compound & case & method & remark & barrier-crossing rate constant at 100 °C expressed as log10(k/s⁻¹) & barrier-crossing rate constant at 200 °C expressed as log10(k/s⁻¹) & barrier-crossing rate constant at 300 °C expressed as log10(k/s⁻¹) & barrier-crossing rate constant at 400 °C expressed as log10(k/s⁻¹) \\
\hline
a-SiO$_{2}$ (4.1 OH/nm²) & reaction O-H* + O-Ti(OEt)3* → (O)2Ti(OEt)2* + EtOH (later ligand exchange; following O-H* + Ti(OEt)4 → O-Ti(OEt)3* + EtOH; the grafted Ti is bonded to one O of the surface), lateral cell size 1.45 nm² & transition-state theory on HSE06-D3(BJ)//r2SCAN+rVV10 with a ωB97M-V cluster correction & r2SCAN+rVV10 missed its lab check on barriers; may be largely strain; one patch of a glass that a learned potential made; the products lie above the transition state & 2.7 & 4.7 & 6.0 & 6.9 \\